- α-aluminum oxide in No. 167, oxygen divacancy, charge -1, spin 1/2, about Ci symmetry, nucleus: Al with 5 O at 1.88 to 2.01 Å, 2.82 Å from the atom with the most spin, mean of 2 alike: r²SCAN on HSE06 geometries quadrupole coupling eQVzz/h of ²⁷Al -6.35 MHz, net spin on the atom (in its Voronoi cell) 0.163 electrons